amorphous As15Sn9Se69Te7 by r²SCAN with HSE06's shift (remark: a learned potential made the glass; this method failed a lab check: Tauc gap, between like materials) → calculated Tauc gap 1.247 eV
a-SiBOx (Si:B = 84:16) by r²SCAN with HSE06's shift (remark: a learned potential made the glass) → calculated Tauc gap 8.497 eV, refractive index at 633 nm 1.454
amorphous Al62Si31Hf7 oxide by r²SCAN with HSE06's shift (remark: a learned potential made the glass) → calculated Tauc gap 6.107 eV, refractive index at 633 nm 1.648
a-Ge–Te–Se–S (27 at.% Ge, 31 at.% Te, 20 at.% Se and 22 at.% S) by r²SCAN with HSE06's shift (remark: a learned potential made the glass; this method failed a lab check: Tauc gap, between like materials) → calculated Tauc gap 1.165 eV
a-Bi₀.₄Nb₀.₁₉Te₀.₄₁Ox by r²SCAN with HSE06's shift (remark: a learned potential made the glass) → calculated Tauc gap 3.378 eV, refractive index at 633 nm 2.245
a-Ti₀.₇₂Al₀.₂₂Zr₀.₀₆Ox by r²SCAN with HSE06's shift (remark: a learned potential made the glass) → calculated Tauc gap 4.011 eV, refractive index at 633 nm 2.266
a-Sn₀.₇₃W₀.₁₄Zn₀.₁₃Ox by r²SCAN with HSE06's shift (remark: a learned potential made the glass) → calculated Tauc gap 3.075 eV, refractive index at 633 nm 2.048
amorphous Sb59S29Te12 by r²SCAN with HSE06's shift (remark: a learned potential made the glass; this method failed a lab check: Tauc gap, between like materials) → calculated Tauc gap 0.501 eV